Calculated properties

chalcopyrite InAlAs2 by DFT-r2SCAN -> average volume per atom 25.4 Å³ per atom
Os5ZnB4 [P-6m2] by DFT-PBE -> average volume per atom 11.3 Å³ per atom